First-principles data

Task: estimate the r²SCAN result for TaVFe2SnSb (P-4m2).
Answer: shear modulus μ 63 GPa and tensile modulus 160 GPa

Task: estimate the r²SCAN result for orthorhombic YB3O6 (Ibam).
Answer: shear modulus μ 64 GPa and tensile modulus 169 GPa

Task: estimate the r²SCAN result for Nb2CuAl3 (P63/mmc).
Answer: shear modulus μ 121 GPa and tensile modulus 292 GPa

Task: estimate the r²SCAN result for monoclinic Al3Sn2F17 (C2/c).
Answer: shear modulus μ 44 GPa and tensile modulus 101 GPa

Task: estimate the r2SCAN+rVV10 result for tetragonal LiTlBr4 (I-4).
Answer: shear modulus μ 5 GPa and tensile modulus 14 GPa

Task: estimate the r²SCAN result for Cs(O2)2Cl (Cm).
Answer: shear modulus μ 3 GPa and tensile modulus 8 GPa

Task: estimate the r2SCAN+U result for monoclinic LuCuO3 (P2_1/c).
Answer: shear modulus μ 71.6 GPa and tensile modulus 187 GPa

Task: estimate the r²SCAN result for orthorhombic ScMnAl8 (Amm2).
Answer: shear modulus μ 40 GPa and tensile modulus 105 GPa

Task: estimate the r²SCAN result for tetragonal Sc4O5 (I4/m).
Answer: shear modulus μ 103 GPa and tensile modulus 258 GPa

Q: What does r2SCAN+U give for monoclinic Li3Mn2(CO3)3F (Cc)?
A: The shear modulus μ is 26 GPa and the tensile modulus is 70 GPa.

Q: What does r2SCAN+rVV10 give for CaB2C2 (I4/mcm)?
A: The shear modulus μ is 105 GPa and the tensile modulus is 254 GPa.

Task: estimate the r²SCAN result for Mg3Be4ON4 (R-3m).
Answer: shear modulus μ 172 GPa and tensile modulus 397 GPa

Task: estimate the r²SCAN result for hexagonal Mn2GeAs (P-6m2).
Answer: shear modulus μ 51 GPa and tensile modulus 123 GPa

Task: estimate the r2SCAN+U result for monoclinic KSr2Ti2OsO9 (P2_1/m).
Answer: shear modulus μ 114 GPa and tensile modulus 284 GPa

Q: What does r²SCAN give for tetragonal Cr2Th3N6 (I4/mmm)?
A: The shear modulus μ is 125 GPa and the tensile modulus is 313 GPa.

Q: What does r²SCAN give for Ti7TaC8 (Fm-3m)?
A: The shear modulus μ is 206 GPa and the tensile modulus is 494 GPa.

Q: What does r²SCAN give for Ti4Cu11Zn (Pm-3m)?
A: The shear modulus μ is 49.9 GPa and the tensile modulus is 135 GPa.

Q: What does r2SCAN+U+rVV10 give for tetragonal MnF3 (I4_1/a)?
A: The shear modulus μ is 27 GPa and the tensile modulus is 69 GPa.

Task: estimate the r²SCAN result for RbFeSe2 (C2/c).
Answer: shear modulus μ 12 GPa and tensile modulus 30 GPa

Task: estimate the r²SCAN result for monoclinic MgNiTi4N6 (C2/m).
Answer: shear modulus μ 94 GPa and tensile modulus 247 GPa

Task: estimate the r²SCAN result for hexagonal Mg3MoN4 (P-62m).
Answer: shear modulus μ 105 GPa and tensile modulus 258 GPa

Task: estimate the r²SCAN result for orthorhombic LiSc2O3 (Cmmm).
Answer: shear modulus μ 119 GPa and tensile modulus 291 GPa

Task: estimate the r²SCAN result for cubic AgNbO3 (Pm-3m).
Answer: shear modulus μ 92 GPa and tensile modulus 242 GPa

Q: What does r2SCAN+rVV10 give for rock-salt BaS (Fm-3m)?
A: The shear modulus μ is 27 GPa and the tensile modulus is 67 GPa.